Simulation summary

1. Sc3BiAs in P4/nmm: r²SCAN bulk modulus B<sub>0</sub> 74 GPa
2. HfNi<sub>4</sub>Cu in P6<sub>3</sub>mc, no. 186: r²SCAN bulk modulus B<sub>0</sub> 198 GPa
3. V<sub>3</sub>Si<sub>5</sub>As in C2, no. 5: r2SCAN+rVV10 bulk modulus B<sub>0</sub> 182 GPa
4. MgNiW<sub>4</sub>N<sub>8</sub> in P2/m, no. 10: r²SCAN bulk modulus B<sub>0</sub> 204 GPa
5. lithium manganese(II) phosphate in Pnma, no. 62: r2SCAN+U bulk modulus B<sub>0</sub> 92 GPa
6. PrRhGe<sub>2</sub> in Cmcm, no. 63: r²SCAN bulk modulus B<sub>0</sub> 111 GPa
7. YScSb in P4/nmm, no. 129: r2SCAN+rVV10 bulk modulus B<sub>0</sub> 76 GPa
8. Ca3MgTe4 in I4/mmm: r²SCAN bulk modulus B<sub>0</sub> 42 GPa
9. bismuth platinate in Fd-3m, no. 227: r²SCAN bulk modulus B<sub>0</sub> 199 GPa
10. Sc<sub>4</sub>Se<sub>3</sub>SCl<sub>4</sub> in Pm, no. 6: r2SCAN+D4 bulk modulus B<sub>0</sub> 23 GPa
11. Lu2ZrWRu4 in R-3m: r²SCAN bulk modulus B<sub>0</sub> 192 GPa
12. MgZrAl2 in P4/mmm: r²SCAN bulk modulus B<sub>0</sub> 93 GPa